Calculated properties

Within r²SCAN, Au3Ag2In (space group P-6m2) is found to have a formation energy per atom of 0.0 eV atom⁻¹.
Pb3SnSe4 (space group R-3m, #166) (-3% biaxial strain in the (0001) plane, other dimensions held) was studied in CHGNet 0.3.0 (machine-learned potential) (remark: without LO-TO splitting), where its highest-frequency Γ mode without LO–TO splitting equals 114 cm^-1.
Within PET-OMAD-S (machine-learned potential), BaP4 (space group P21/c, #14) (remark: doubtful: it relaxed to a cell whose proportions differ from the given one's by over 8%) is found to have a formation energy per atom of -0.4 eV atom⁻¹.
Within optB88-vdW, LuCuO2 (space group P63/mmc, #194) is found to have a Hill shear modulus of 32.06 GPa, an E_VRH of 88.41 GPa, an elastic modulus C11 of 183.6 GPa, an elastic modulus C12 of 61.36 GPa and an elastic modulus C13 of 87.91 GPa.